Calculations on the etch step F2(g) → F (on a further Si) + F (on the site's own Si and its neighbour Si), with the surface's Si-Si parted (the first reaction of F2 near the Si-O back bond of (*O)(*Si)(*SiF)SiF; O inserted in one of its back bonds) on Si(100)-(2×1), with one F on each dimer atom (1.18 nm² cell) with transition-state theory on rev-vdW-DF2//r2SCAN+rVV10 (remark: r2SCAN+rVV10 missed its lab check on barriers; another bond may react more easily) yield a log10 of the rate of crossing the barrier in s⁻¹ (from the gas at 1 Torr, per free site, 25 °C) of 4.8, a log10 of the rate of crossing the barrier in s⁻¹ (from the gas at 1 Torr, per free site, 250 °C) of 4.4 and a log10 of the rate of crossing the barrier in s⁻¹ (from the gas at 1 Torr, per free site, 600 °C) of 4.3.
Calculations on the etch step (*O)Si(OH)3 + H2O(g) → *OH + Si(OH)4(g) (H2O breaking the last Si-O back bond; once the site has reacted with 2 H2O) on OH-terminated SiO2(101) (α-cristobalite, single silanols, 4.9 OH nm⁻²) (1.63 nm² cell) with transition-state theory on HSE06-D3(BJ)//r2SCAN+rVV10 with a ωB97M-V cluster correction (remark: r2SCAN+rVV10 missed its lab check on barriers; a higher saddle may lie on the way) yield a log10 of the rate of crossing the barrier in s⁻¹ (from the gas at 1 Torr, per free site, 250 °C) of -8.2, a log10 of the rate of crossing the barrier in s⁻¹ (from the gas at 1 Torr, per free site, 600 °C) of -4.1, a log10 of the rate constant of crossing the barrier in s⁻¹ (from the adsorbed state, 25 °C) of -15.9, a log10 of the rate constant of crossing the barrier in s⁻¹ (from the adsorbed state, 250 °C) of -3.5 and a log10 of the rate constant of crossing the barrier in s⁻¹ (from the adsorbed state, 600 °C) of 3.1.